Computed values

VPd intermetallic (P4/nmm, no. 129), (001) face, film 5.9 angstroms in thickness | DFT (PBEsol) | surface energy per unit area: 1.89 J/m2
PdGa₄Al intermetallic (I4/mcm, no. 140), neutral Ga-on-Al antisite defect, 24 atoms per supercell | r2SCAN meta-GGA (remark: doubtful) | DOS near EF (about ±0.4 eV): 0.243 states/eV per atom
wolframite-type magnesium tungstate, Ir on the W site, 1 in every 8 substituted | HSE06 hybrid DFT | substitutional energy: 7.43 eV
NiCuTe (nickel copper telluride) (F4̄3m, no. 216) | DFT-LDA | calculated electronic band gap: 0.00 eV